Calculated properties

## gas-phase dissociative ionization e⁻ + GeMe3(tBu) → GeMe3 + tBu⁺ + 2 e⁻
ωB97M-V//ωB97X-D3(BJ) results
remark: not checked against measurements
minimum energy thermochemically required for the reaction at 0 K: 9.70 eV

## gas-phase electron-impact dissociative ionization CFBr + e⁻ → F⁺ + CBr + 2e⁻
PBE0-D3(BJ)//ωB97X-D3(BJ) results
minimum energy thermochemically required for the reaction at 0 K: 22.37 eV

## gas-phase dissociative electron attachment e⁻ + AlMe2(iBu) → AlMe2 + iBu⁻
PBE0-D3(BJ)//ωB97X-D3(BJ) results
remark: not checked against measurements
minimum energy thermochemically required for the reaction at 0 K: 3.26 eV

## gas-phase dissociative ionization e⁻ + Ti(SiMe3)Cl3 → TiCl3⁺ + SiMe3 + 2 e⁻
ωB97M-V//ωB97X-D3(BJ) results
remark: not checked against measurements
minimum energy thermochemically required for the reaction at 0 K: 11.07 eV

## electron-attachment-induced GeH3 loss from gas-phase GeH2(GeH3) giving GeH2⁻
CCSD(T)//ωB97X-D3(BJ) results
remark: not checked against measurements
minimum energy thermochemically required for the reaction at 0 K: 0.85 eV

## the gas-phase dissociative ionization e⁻ + Ti(vinyl)(OMe)3 → Ti(OMe)3⁺ + C2H3 + 2 e⁻
PBE0-D3(BJ)//ωB97X-D3(BJ) results
remark: not checked against measurements
minimum energy thermochemically required for the reaction at 0 K: 9.31 eV

## gas-phase dissociative ionization e⁻ + VEtCl3 → VCl3 + C2H5⁺ + 2 e⁻
B2GP-PLYP-D3(BJ)//ωB97X-D3(BJ) results
remark: not checked against measurements; spin-contaminated
minimum energy thermochemically required for the reaction at 0 K: 9.76 eV

## gas-phase C2H4⁺ formation via e⁻ + Ni(C2H4)(CO) → Ni(CO) + C2H4⁺ + 2e⁻
r2SCAN-D4//ωB97X-D3(BJ) results
remark: not checked against measurements
minimum energy thermochemically required for the reaction at 0 K: 12.17 eV

## gas-phase ion-pair formation e⁻ + PCl2(NEt2) → PCl2⁻ + NEt2⁺ (rearranged) + e⁻
PBE0-D3(BJ)//ωB97X-D3(BJ) results
remark: not checked against measurements
minimum energy thermochemically required for the reaction at 0 K: 6.63 eV

## the gas-phase dissociative electron attachment e⁻ + AlMe2(OiPr) → AlMe(OiPr)⁻ + CH3
ωB97M-V//ωB97X-D3(BJ) results
remark: not checked against measurements
minimum energy thermochemically required for the reaction at 0 K: 2.44 eV

## gas-phase electron-impact dissociative ionization H2O2 + e⁻ → H⁺ + HO2 + 2e⁻, parent molecule: hydrogen peroxide
r2SCAN-D4//ωB97X-D3(BJ) results
minimum energy thermochemically required for the reaction at 0 K: 17.02 eV

## gas-phase ion-pair formation e⁻ + GeCl3(dmae) → GeCl3⁻ + dmae⁺ (rearranged) + e⁻, dmae: 2-dimethylaminoethoxo
r2SCAN-D4//ωB97X-D3(BJ) results
remark: not checked against measurements
minimum energy thermochemically required for the reaction at 0 K: 4.84 eV

## the gas-phase ion-pair formation e⁻ + P(SiH3)3 → P(SiH3)2⁻ + SiH3⁺ + e⁻
ωB97M-V//ωB97X-D3(BJ) results
remark: not checked against measurements
minimum energy thermochemically required for the reaction at 0 K: 8.82 eV

## the gas-phase dissociative ionization e⁻ + Hf(NEt2)3 → Hf(NEt2)2 + NEt2⁺ (rearranged) + 2 e⁻
PBE0-D3(BJ)//ωB97X-D3(BJ) results
remark: not checked against measurements
minimum energy thermochemically required for the reaction at 0 K: 9.12 eV

## dissociative electron ionisation of an isolated CoH(CO)4 molecule into CoH(CO)3⁺, neutral CO and 2 outgoing electrons
ωB97M-V//ωB97X-D3(BJ) results
remark: not checked against measurements; far from the other functionals; the double hybrid and the other functionals disagree
minimum energy thermochemically required for the reaction at 0 K: 8.53 eV

## electron-attachment-induced fragmentation of vapor-phase GeBr2I2 into GeBr2I⁻ and neutral I
PBE0-D3(BJ)//ωB97X-D3(BJ) results
remark: not checked against measurements
minimum energy thermochemically required for the reaction at 0 K: -1.35 eV

## electron-attachment-induced fragmentation of vapor-phase SnOBr into SnBr⁻ and neutral O
CCSD(T)//ωB97X-D3(BJ) results
remark: not checked against measurements
minimum energy thermochemically required for the reaction at 0 K: 1.89 eV

## gas-phase electron-impact dissociative ionization WF2(NH2) + e⁻ → F⁺ + WF(NH2) + 2e⁻
PBE0-D3(BJ)//ωB97X-D3(BJ) results
remark: not checked against measurements; a ground state's spin is unsure
minimum energy thermochemically required for the reaction at 0 K: 23.19 eV

## gas-phase electron-impact dissociative ionization AlCl2(NH2) + e⁻ → Cl⁺ + AlCl(NH2) + 2e⁻
ωB97M-V//ωB97X-D3(BJ) results
remark: not checked against measurements
minimum energy thermochemically required for the reaction at 0 K: 18.17 eV

## gas-phase dissociative ionization e⁻ + RuCp(SiH3)(CO) → Ru(SiH3)(CO) + Cp⁺ + 2 e⁻
PBE0-D3(BJ)//ωB97X-D3(BJ) results
remark: not checked against measurements
minimum energy thermochemically required for the reaction at 0 K: 12.40 eV

## gas-phase dissociative electron attachment e⁻ + CH2(SiMe3)2 → (CH3)3SiCHSi(CH3)3⁻ + H, parent molecule: bis(trimethylsilyl)methane
PBE0-D3(BJ)//ωB97X-D3(BJ) results
remark: not checked against measurements
minimum energy thermochemically required for the reaction at 0 K: 2.67 eV

## gas-phase dissociative ionization e⁻ + Cu(vtms) → Cu⁺ + SiMe3(vinyl) + 2 e⁻, vtms: vinyltrimethylsilane
PBE0-D3(BJ)//ωB97X-D3(BJ) results
remark: not checked against measurements
minimum energy thermochemically required for the reaction at 0 K: 8.39 eV

## process CH3CF3(g) + e⁻ → CF3CH2⁺(g, rearranged) + H(g) + 2e⁻, parent molecule: 1,1,1-trifluoroethane
B2GP-PLYP-D3(BJ)//ωB97X-D3(BJ) results
remark: this method's mean absolute error is over its lab check's limit
minimum energy thermochemically required for the reaction at 0 K: 13.39 eV

## gas-phase dissociative electron attachment e⁻ + Rh(C4H6) → Rh⁻ + 1,3-C4H6, ligand: butadiene
CCSD(T)//ωB97X-D3(BJ) results
remark: not checked against measurements; some of this molecule's thresholds have a large triples correction; an atom's spin-orbit lowering may be too small
minimum energy thermochemically required for the reaction at 0 K: 1.02 eV